Calculated properties

Within DFT (r2SCAN), LaCoIrGe2 in I-4m2 is found to have a plasma frequency of 3.35 eV, a rms Fermi velocity of 3.83 ×10⁵ m/s, a resistivity times mean free path of 17.6 ×10⁻¹⁶ Ω m², a lowest plasma frequency of 3.11 eV, a highest plasma frequency of 3.78 eV and a resistivity times mean free path along best axis of 14.6 ×10⁻¹⁶ Ω m².

Within DFT (r2SCAN), monoclinic Sr2Ag6ZnGa in C2/m is found to have a plasma frequency of 4.06 eV, a rms Fermi velocity of 5.97 ×10⁵ m/s, a resistivity times mean free path of 19.2 ×10⁻¹⁶ Ω m², a lowest plasma frequency of 3.45 eV, a highest plasma frequency of 4.98 eV and a resistivity times mean free path along best axis of 13.6 ×10⁻¹⁶ Ω m².

Within DFT (r2SCAN), tetragonal Zr4N3 in I4/mmm is found to have a plasma frequency of 4.24 eV, a rms Fermi velocity of 4.43 ×10⁵ m/s, a resistivity times mean free path of 14.1 ×10⁻¹⁶ Ω m², a lowest plasma frequency of 4.16 eV, a highest plasma frequency of 4.40 eV and a resistivity times mean free path along best axis of 13.7 ×10⁻¹⁶ Ω m².

Within DFT (r2SCAN), tetragonal Ba2Pd4Ge3Bi in P-4m2 is found to have a plasma frequency of 3.92 eV, a rms Fermi velocity of 4.95 ×10⁵ m/s, a resistivity times mean free path of 18.5 ×10⁻¹⁶ Ω m², a lowest plasma frequency of 2.49 eV, a highest plasma frequency of 4.46 eV and a resistivity times mean free path along best axis of 14.3 ×10⁻¹⁶ Ω m².

Within DFT (r2SCAN), monoclinic Sc8As4S3 in C2/m is found to have a plasma frequency of 2.87 eV, a rms Fermi velocity of 3.63 ×10⁵ m/s, a resistivity times mean free path of 24.4 ×10⁻¹⁶ Ω m², a lowest plasma frequency of 2.73 eV, a highest plasma frequency of 2.99 eV and a resistivity times mean free path along best axis of 22.2 ×10⁻¹⁶ Ω m².

Within DFT (r2SCAN), triclinic Ga4Al2Sn in P-1 is found to have a plasma frequency of 8.86 eV, a rms Fermi velocity of 12.2 ×10⁵ m/s, a resistivity times mean free path of 8.14 ×10⁻¹⁶ Ω m², a lowest plasma frequency of 8.06 eV, a highest plasma frequency of 9.90 eV and a resistivity times mean free path along best axis of 6.74 ×10⁻¹⁶ Ω m².

orthorhombic Zr3Ni in Pnma was studied in DFT (r2SCAN), where its plasma frequency equals 1.43 eV, its rms Fermi velocity equals 1.56 ×10⁵ m/s, its resistivity times mean free path equals 40.9 ×10⁻¹⁶ Ω m², its lowest plasma frequency equals 1.20 eV, its highest plasma frequency equals 1.67 eV and its resistivity times mean free path along best axis equals 31.6 ×10⁻¹⁶ Ω m².

Within r²SCAN+rVV10, La4BiSe3 in Pmmm is found to have a plasma frequency of 3.98 eV, a rms Fermi velocity of 5.88 ×10⁵ m/s, a resistivity times mean free path of 18.8 ×10⁻¹⁶ Ω m², a lowest plasma frequency of 3.10 eV, a highest plasma frequency of 4.60 eV and a resistivity times mean free path along best axis of 14.7 ×10⁻¹⁶ Ω m².

cubic CaLaZnAl in F-43m was studied in DFT (r2SCAN), where its plasma frequency equals 3.54 eV, its rms Fermi velocity equals 5.51 ×10⁵ m/s and its resistivity times mean free path equals 23.0 ×10⁻¹⁶ Ω m².

Within DFT (r2SCAN), Ca8P5Se in I-4 is found to have a plasma frequency of 1.64 eV, a rms Fermi velocity of 2.27 ×10⁵ m/s and a resistivity times mean free path of 45.1 ×10⁻¹⁶ Ω m².

Within DFT (r2SCAN), Ta4ZnSi in P4/mcc is found to have a plasma frequency of 3.49 eV, a rms Fermi velocity of 3.71 ×10⁵ m/s, a resistivity times mean free path of 15.6 ×10⁻¹⁶ Ω m², a lowest plasma frequency of 3.07 eV, a highest plasma frequency of 4.19 eV and a resistivity times mean free path along best axis of 11.1 ×10⁻¹⁶ Ω m².

Within DFT (r2SCAN), orthorhombic CoNi in Pnma is found to have a plasma frequency of 6.71 eV, a rms Fermi velocity of 5.31 ×10⁵ m/s, a resistivity times mean free path of 7.37 ×10⁻¹⁶ Ω m², a lowest plasma frequency of 6.59 eV, a highest plasma frequency of 6.85 eV and a resistivity times mean free path along best axis of 6.95 ×10⁻¹⁶ Ω m².

NdNi4Cd in F-43m was studied in DFT (r2SCAN), where its plasma frequency equals 3.20 eV, its rms Fermi velocity equals 3.62 ×10⁵ m/s, its resistivity times mean free path equals 18.1 ×10⁻¹⁶ Ω m² and its spin polarisation of current equals -31 %.

Within DFT (r2SCAN), tetragonal YCu2AlGe in I4mm is found to have a plasma frequency of 5.85 eV, a rms Fermi velocity of 8.54 ×10⁵ m/s, a resistivity times mean free path of 12.7 ×10⁻¹⁶ Ω m², a lowest plasma frequency of 5.33 eV, a highest plasma frequency of 6.77 eV and a resistivity times mean free path along best axis of 9.69 ×10⁻¹⁶ Ω m².

Within DFT (r2SCAN), orthorhombic Pd2Pt3Ga8 in Cmmm is found to have a plasma frequency of 5.12 eV, a rms Fermi velocity of 6.75 ×10⁵ m/s, a resistivity times mean free path of 14.0 ×10⁻¹⁶ Ω m², a lowest plasma frequency of 4.95 eV, a highest plasma frequency of 5.44 eV and a resistivity times mean free path along best axis of 12.5 ×10⁻¹⁶ Ω m².

Cu2Te2Se in P-1 was studied in DFT (r2SCAN), where its plasma frequency equals 2.01 eV, its rms Fermi velocity equals 4.10 ×10⁵ m/s, its resistivity times mean free path equals 56.2 ×10⁻¹⁶ Ω m², its lowest plasma frequency equals 0.97 eV, its highest plasma frequency equals 3.00 eV and its resistivity times mean free path along best axis equals 29.4 ×10⁻¹⁶ Ω m².

orthorhombic ScTi2N3 in Immm was studied in DFT (r2SCAN), where its plasma frequency equals 6.06 eV, its rms Fermi velocity equals 6.45 ×10⁵ m/s, its resistivity times mean free path equals 8.92 ×10⁻¹⁶ Ω m², its lowest plasma frequency equals 5.29 eV, its highest plasma frequency equals 6.55 eV and its resistivity times mean free path along best axis equals 7.91 ×10⁻¹⁶ Ω m².

monoclinic Ca3Au2Ge4 in C2/m was studied in DFT (r2SCAN), where its plasma frequency equals 3.35 eV, its rms Fermi velocity equals 5.02 ×10⁵ m/s, its resistivity times mean free path equals 23.4 ×10⁻¹⁶ Ω m², its lowest plasma frequency equals 2.28 eV, its highest plasma frequency equals 4.28 eV and its resistivity times mean free path along best axis equals 14.8 ×10⁻¹⁶ Ω m².

monoclinic LaMn4Ge6 in Cm was studied in DFT (r2SCAN), where its plasma frequency equals 1.55 eV, its rms Fermi velocity equals 2.22 ×10⁵ m/s, its resistivity times mean free path equals 50.9 ×10⁻¹⁶ Ω m², its lowest plasma frequency equals 1.29 eV, its highest plasma frequency equals 1.71 eV and its resistivity times mean free path along best axis equals 42.5 ×10⁻¹⁶ Ω m².

1T-NbTe2 was studied in r²SCAN+rVV10, where its plasma frequency equals 3.37 eV, its rms Fermi velocity equals 4.49 ×10⁵ m/s, its resistivity times mean free path equals 20.6 ×10⁻¹⁶ Ω m², its lowest plasma frequency equals 1.40 eV, its highest plasma frequency equals 4.01 eV and its resistivity times mean free path along best axis equals 14.8 ×10⁻¹⁶ Ω m².

Within DFT (r2SCAN), tetragonal HfPt5Sb in P4/mmm is found to have a plasma frequency of 3.17 eV, a rms Fermi velocity of 4.01 ×10⁵ m/s, a resistivity times mean free path of 21.3 ×10⁻¹⁶ Ω m², a lowest plasma frequency of 3.07 eV, a highest plasma frequency of 3.22 eV and a resistivity times mean free path along best axis of 21.0 ×10⁻¹⁶ Ω m².

Within DFT (r2SCAN), tetragonal HfZrMoAu in P4mm is found to have a plasma frequency of 4.74 eV, a rms Fermi velocity of 4.68 ×10⁵ m/s, a resistivity times mean free path of 10.9 ×10⁻¹⁶ Ω m², a lowest plasma frequency of 4.71 eV, a highest plasma frequency of 4.81 eV and a resistivity times mean free path along best axis of 10.8 ×10⁻¹⁶ Ω m².

Within DFT (r2SCAN), orthorhombic Sc2Zn in Pnma is found to have a plasma frequency of 1.63 eV, a rms Fermi velocity of 2.40 ×10⁵ m/s, a resistivity times mean free path of 48.6 ×10⁻¹⁶ Ω m², a lowest plasma frequency of 1.40 eV, a highest plasma frequency of 1.89 eV and a resistivity times mean free path along best axis of 34.1 ×10⁻¹⁶ Ω m².

Within DFT (r2SCAN), rhombohedral Hf4NbC5 in R-3m is found to have a plasma frequency of 4.07 eV, a rms Fermi velocity of 6.09 ×10⁵ m/s, a resistivity times mean free path of 18.6 ×10⁻¹⁶ Ω m², a lowest plasma frequency of 3.68 eV, a highest plasma frequency of 4.25 eV and a resistivity times mean free path along best axis of 16.9 ×10⁻¹⁶ Ω m².